Si–N bond cleavage in Si(OH)3-NHSi(CH3)3 (a cluster model of SiCN) by F⁻ in aqueous solution (3 additional explicit H₂O, etchant at 1 mol L⁻¹, associative reaction path) was studied in ωB97M-V/SMD//B3LYP-D4 (remark: this method missed its lab check; in ωB97M-V/SMD it lies below a neighboring minimum, so is no barrier from that side), where its free energy of the Si–F bond-forming transition state TS1 relative to the isolated reactants at 25 °C equals 40.3 kJ/mol. A C atom (bonded to 2 H, C and S) of intact adsorbed EtSH on amorphous Al2O3 with 7.2 OH per nm² (coverage 0.90 per nm²) was studied in r2SCAN on r2SCAN+rVV10 geometries (remark: one small patch, and a learned potential made the glass; the surface is metastable, as it has a lower form), where its ground-state q_Bader(C) equals -0.02 e, its Bader charge on core-ionised C, counting the hole's positive charge equals -1.07 e and its Bader electron gain ΔN of the adsorbate in response to core ionization (overestimates the transferred charge) equals 0.11. One Ne atom in amorphous Si4O5N2 (at one cell's bottleneck, in a ring of 7 Si, 2 N and 5 O atoms, centred 2.11 Å from the nearest atom of the undisturbed glass, closest contact Ne to N 2.31 Å) was studied in transition-state theory on r2SCAN+rVV10 (remark: not checked against measurements; a learned potential made the glass; the barrier is only a lower bound for its path; the top is approximate, as no saddle converged; uncertain by an order of magnitude or more; a real film may be far more permeable), where its cell-specific log10 permeability (mol/(m s Pa), dilute gas, T = 25 °C) equals -30.4, its cell-specific log10 permeability (mol/(m s Pa), dilute gas, T = 200 °C) equals -24.3, its cell-specific log10 permeability (mol/(m s Pa), dilute gas, T = 400 °C) equals -21.2 and its cell-specific log10 permeability (mol/(m s Pa), dilute gas, T = 900 °C) equals -18.0. the gas-phase dissociative electron attachment e⁻ + WOBr2 → WOBr + Br⁻ was studied in PBE0-D3(BJ)//ωB97X-D3(BJ) (remark: not checked against measurements; a ground state's spin is unsure), where its thermodynamic energy threshold E_thr at 0 K equals 0.79 eV. a free pair of neutral titanium and lutetium atoms (lowest state found, a positive value means Lu is the positive end of the dipole) was studied in scalar-relativistic r2SCAN, where its permanent dipole moment (PDM) at R = 0.3 Å equals 2.01 D, its permanent dipole moment (PDM) at R = 0.35 Å equals 0.32 D, its permanent dipole moment (PDM) at R = 0.4 Å equals 1.33 D, its permanent dipole moment (PDM) at R = 0.45 Å equals 1.15 D, its permanent dipole moment (PDM) at R = 0.5 Å equals 0.94 D and its permanent dipole moment (PDM) at R = 0.6 Å equals 0.63 D. the reaction RhH(CO)2* + H* → Rh(CO)2* + H2* on Rh(111) was studied in RPBE//rev-vdW-DF2 (remark: this method puts whole depositions too far uphill), where its reaction energy E_rxn, non-interacting separate adsorbates equals 0.40 eV. Within DFT-r2SCAN, an O atom (bonded to 1 In, 1 Ga and 1 Zn; 2.95 Å from the defect) at interstitial H (charge -1; as a hydroxyl; nearest metals Ga at 2.4 Å, In at 2.7 Å, In at 2.8 Å, Zn at 3.0 Å and In at 3.0 Å) in amorphous indium gallium zinc oxide with an atomic ratio of In:Ga:Zn = 1:1:2 (remark: such values missed their lab check; a learned potential made the glass; it may ionize in a larger cell; metals trap two of the electrons, and in HSE06 such forms are almost never as stable as charge +1; includes a lasting rearrangement of the glass) is found to have a C_Q(¹⁷O) of 5.07 MHz and a ηQ of 0.21. a free pair of neutral sulfur and gold atoms (lowest electronic state found, relative to the separated-atom limit) was studied in scalar-relativistic r2SCAN (remark: not checked against measurements), where its interaction energy at a separation of 0.3 Å equals 7416.4 eV, its interaction energy at a separation of 0.35 Å equals 4986.7 eV, its interaction energy at a separation of 0.4 Å equals 3463.3 eV, its interaction energy at a separation of 0.45 Å equals 2453.8 eV, its interaction energy at a separation of 0.5 Å equals 1775.5 eV and its interaction energy at a separation of 0.6 Å equals 992.3 eV. Within LAK on r2SCAN geometries, an O atom (neighbours Ga at 1.82 Å (which has 3 O), Ga at 1.86 Å (4 O), Zn at 2.00 Å (4 O); 2.88 Å from the defect) at an O vacancy holding one H (charge 0; as H on metal; the missing O was bonded to 1 Ga and 2 Zn; nearest metals Zn at 1.5 Å, Zn at 2.1 Å, Ga at 2.7 Å, Ga at 3.0 Å and Ga at 3.4 Å) in amorphous Ga-Zn-O with Ga:Zn = 1:1 (remark: not checked against measurements; a learned potential made the glass; this form is never the stable one in HSE06) is found to have a Fermi contact coupling A_iso of ¹⁷O of -52.6 MHz, a ¹⁷O HFC tensor principal value of least magnitude of -36.6 MHz, a ¹⁷O HFC tensor principal value of intermediate magnitude of -37.1 MHz and a largest-magnitude principal value of the ¹⁷O hyperfine tensor of -83.9 MHz. Within r2SCAN on r2SCAN+rVV10 geometries, intact adsorbed BCl3 on pristine NiAl (110) facet (θ = 1.08 nm⁻²) is found to have a work function of the adsorbate-covered surface of 5.13 eV. CH3CH2C(ads) → CH3CHC(ads) + H(ads) on Si-terminated tetragonal MoSi2(112) was studied in r2SCAN+rVV10//rev-vdW-DF2 (remark: not checked against measurements; the surface itself rearranges), where its reaction energy E_rxn, non-interacting separate adsorbates equals 0.07 eV. Within DFT-PBEsol, Hf0.5Zr0.5O2:Ba (Pca2₁, 3.12% cation-site substitution, 1.56% of O sites vacant for charge balance) ((001) film with εxx = εyy = -1% in the film plane, one quasirandom Zr16Hf15BaO63 supercell, monodomain, index 1 for the long axis, index 3 for the polarization direction relative to fluorite) (remark: not checked against measurements) is found to have a piezoelectric stress constant e33 of -1.17 C/m², a piezoelectric stress constant e31 of -1.11 C/m², a piezoelectric stress constant e32 of -1.70 C/m², a piezoelectric stress constant e15 of -0.14 C/m² and a piezoelectric stress constant e24 of 0.71 C/m². Within HSE06 on r2SCAN+rVV10 geometries, wurtzite Al0.75Sc0.25N carrying Be on the cation sublattice at 4.17% site occupancy and O on the anion sublattice at 4.17% site occupancy (zero stress, single Al34Sc12Be2N46O2 SQS, homogeneous polarization switching via the nonpolar h-BN-like phase) (remark: not checked against measurements) is found to have a polarization switching barrier of 122.9 meV per formula unit. a freestanding rutile-type SnO2 (P42/mnm) nanosheet with (100) faces and a thickness of 3 cation layers (unpassivated) was studied in HSE06 on r2SCAN+rVV10 geometries (remark: this method missed its lab check; the k-mesh can miss a band edge), where its bulk-referenced ionization potential (average of the two surfaces) equals 9.17 eV. MeOH adsorbed on bare monoclinic HfO2(001) (coverage 0.95 per nm², reacted: split into CH3O (on Hf) and H (on O), 1 O-H bond opened) was studied in rev-vdW-DF2//r2SCAN+rVV10 (remark: the surface is metastable, as it has a lower form; other products may be lower), where its reactive adsorption energy relative to the gas-phase molecule (negative = exothermic) equals -2.49 eV. Dicarbonyl(methylcyclopentadienyl)(nitrosyl)molybdenum adsorbed on a full inhibitor layer of butanethiol (bound by BuSH → C4H9* + S* + ½ H2; 2.7 per nm²), less one molecule per cell, on W (110), bare (lateral cell area: 1.48 nm²) was studied in transition-state theory on r2SCAN+rVV10 (remark: not checked against measurements; with estimated vibrations), where its Arrhenius activation energy Ea,des for desorption of the intact molecule, T = 250 °C equals 0.91 eV, its log10 of the desorption prefactor of the molecularly adsorbed species in s⁻¹ at 250 °C equals 17.9, its log10(k_des/s⁻¹) for molecular desorption at 150 °C equals 7.0, its log10(k_des/s⁻¹) for molecular desorption at 250 °C equals 9.1 and its log10(k_des/s⁻¹) for molecular desorption at 350 °C equals 10.5.